Computed values

According to rev-vdW-DF2, Ni(PF$_{3}$)$_{4}$* on Al/Ni-terminated NiAl(110) with Ni* preadsorbed at 21.9 nm⁻² (slab cell with a surface area of 1.64 nm²) (remark: the program warned about an electronic state) has a d_Ni–P of the adsorbed species of 2.10 angstrom and a d_F–P of the adsorbed species of 1.58 angstrom. At the rev-vdW-DF2 level, Ni(PF$_{3}$)$_{4}$ on the Ni/Si-terminated (111) surface of NiSi at an initial H coverage of 2.6 atoms nm⁻² (slab cell with a surface area of 1.54 nm²) shows a d_Ni–P of the adsorbed species of 2.10 angstrom and a d_F–P of the adsorbed species of 1.58 angstrom.